{"formula": "rhombohedral Ba4TaRu3O12", "sg": "R-3m", "case": "neutral Ba vacancy (site 1 of 2), 40-atom cell, chemical potentials of the pure elements", "xc": "DFT (PBEsol)", "remark": "doubtful", "defect formation energy [eV]": 6.0}